DFT results

r2SCAN predicts that LuAgS2 (space group I4_1md) has an average electron effective mass of 0.29 m₀.

r2SCAN gives tetragonal zircon BiVO4 (space group I4_1/amd) an average electron effective mass of 1.42 m₀.

r2SCAN+rVV10 predicts that ZrGeTe3Se (space group Cmc2_1) has an average electron effective mass of 0.54 m₀.

r2SCAN+rVV10 predicts that KMnAs (space group P4/nmm) has an average electron effective mass of 1.39 m₀.